First-principles data

Calculations on a surface Al atom (bonded to F and 4 O, and to F of the adsorbate; 1.7 Å below the adsorbate-free surface's top heavy atom) beside intact adsorbed HF on amorphous Al2O3 with 7.2 F per nm² (coverage 0.90 per nm²) with HSE06 ΔSCF on r2SCAN+rVV10 geometries (remark: its lab check passed, but had no case like this; one small patch, and a learned potential made the glass; the surface is metastable, as it has a lower form; at best metastable, as a reacted form is lower; a bond of the surface opens) yield an Al 2p3/2 binding energy shift relative to the substrate peak of 0.94 eV.